With r²SCAN+rVV10 with HSE06 band edges, we obtain for nitrogen on the sulfur site (NS) in DyRbS2 in R-3m (in the growth that favours it most) a midgap formation energy of 1.61 eV.